| Formula | Theory | Remark | Result |
|---|---|---|---|
| AlInP2 (112) [zincblende (110)]/Si3Ge (112) [diamond structure (110)] heterojunction | HSE06 hybrid DFT | not checked against measurements | valence offset (film less substrate) -0.73 eV; conduction offset (film less substrate) 0.61 eV |
| a-SiO2/largely crystalline HfO2 with a dipole layer of mixed oxide, 75% Th plus 25% Ba | r2SCAN meta-GGA | a learned potential made the glass | threshold shift -0.793 V; added thickness 3.179 Å; energy per cation from its crystalline oxide 0.040 eV |